First-principles data

When the (101̄0) face of ZrNb₂MnFe₄ (R3m) is calculated with r2SCAN meta-GGA, the surface energy is 2.5 J/m².
We ran r2SCAN meta-GGA on CoPdCu₃Zn₃ (R3m) and found that its volume is 13 Å³ per atom.
When ZrZnBi₂ (P6mm) is calculated with r2SCAN+rVV10, the volume is 26 Å³ per atom.
When BaLa2MnO6 (Immm) is calculated with r2SCAN+U, the net moment is 0.0 μB per atom.
When Au₂RuSe₃ (P1̄) is calculated with r2SCAN+rVV10, the volume is 22 Å³ per atom.
We ran r2SCAN meta-GGA on CsPbBi (C222₁) and found that its energy of formation is -0.4 eV per atom.
When Tl₃CuTeSe (I2₁3) is calculated with HSE06+D3, the theoretical band gap is 0.2 eV.
We ran r2SCAN+U on FeInO3 (P63mc) and found that its bulk modulus is 187 GPa.
When Mn₂IrSi (I4̄m2) is calculated with r2SCAN meta-GGA, the theoretical band gap is 0.0 eV.
When TaVS6 (Pm) (double counting: fixed, bands: pbesol, kelvin: 600) is calculated with PBEsol+DMFT at 600 K with a fixed double counting, paramagnetic, the paramagnet's gap by DMFT is 0.0 eV, the paramagnet's largest lasting local moment along one axis by DMFT is 1.19 μB and the largest instantaneous local moment along one axis by DMFT is 1.96 μB.
When MgCr₂ZrTe₅ (C2/m) is calculated with r2SCAN+rVV10 (remark: the magnetic order is undecided), the net moment is 0.6 μB per atom.
When CaNi₃Se₄ (Imm2) is calculated with r2SCAN meta-GGA, the density is 5.91 g/cm³, the energy above competing phases is 52 meV/atom, the cohesive energy is 4.06 eV/atom and the states at Fermi level is 0.07 per eV per atom.
When NaSr4Ru3O12 (P21/c) is calculated with r2SCAN meta-GGA, the volume is 13 Å³ per atom.
We ran r2SCAN meta-GGA on Ba₂GeO₃ (R3̄m) and found that its density is 3.01 g/cm³, its energy above competing phases is 244 meV/atom and its cohesive energy is 5.03 eV/atom.
When Cu₃PdSbSe₅ (P2₁2₁2₁) is calculated with HSE06+D3, the net moment is 0.0 μB per atom.
We ran r2SCAN meta-GGA on Ba₃Zn₃N₄ (P4/mmm) and found that its density is 5.42 g/cm³, its energy above competing phases is 104 meV/atom, its cohesive energy is 3.41 eV/atom and its states at Fermi level is 0.37 per eV per atom.
We ran r2SCAN meta-GGA on ScGeNbO₆ (Pbcn) and found that its density is 5.23 g/cm³ and its cohesive energy is 6.20 eV/atom.
We ran r2SCAN+rVV10 on MgAl₂TeSe₃ (P1) and found that its volume is 27 Å³ per atom.
When Hg₆Ti₂VS₆ (R3̄) (double counting: fixed, bands: r2scan, kelvin: 600) is calculated with r2SCAN+DMFT at 600 K with a fixed double counting, paramagnetic, the paramagnet's gap by DMFT is 0.0 eV.
When PdSO₄ (C2/c) is calculated with r2SCAN meta-GGA, the net moment is 0.0 μB per atom.
We ran r2SCAN meta-GGA on the (10-11) surface of Sc4Co3B4 (P6/mmm) and found that its work function is 3.7 eV.
When ZnMn₃S₄ (Pmn2₁) is calculated with r2SCAN meta-GGA, the largest atomic moment is 4.15 μB, the magnetisation is 0.00 T and the lead of parallel spins over the best other order is -131 meV per magnetic atom.
We ran r2SCAN meta-GGA on Cs₃Cu₂Br₉ (R3̄c) and found that its bulk modulus is 11 GPa.
When ScFeC₂ (P6₃/mmc) is calculated with r2SCAN meta-GGA, the net moment is 0.6 μB per atom.